Computed values

In experiments on CoSi2 (Fm-3m), the work function is 4.4 eV (approximate mid-value of reported values). With vdW-DF, we obtain for the (111) surface of fluorite-type CoSi2 (Fm-3m) (9.3 Å film) a work function of 5.2 eV.
With LDA, we obtain for cadmium on the calcium site in cubic cesium calcium chloride (1 in 7) a lattice constant a of 5.226 Å, a mean distance from the doped site to its 6 nearest neighbours of 2.564 Å and a change in volume per atom of -1.061 %.